## bare Si(100), with buckled dimers (p(2×2)), surface Si atom (bonded to 3 Si, and to C of the adsorbate; 0.2 Å below the adsorbate-free surface's top heavy atom) beside reacted AlMeCl2 (split into AlCl2 (on Si) and CH3 (on Si)), coverage 0.85 per nm²
r2SCAN+rVV10 results
remark: other products may be lower
shortest bond length Si-Si: 2.37 Å
longest bond length Si-Si: 2.42 Å
bond length Si-C (to the adsorbate): 1.88 Å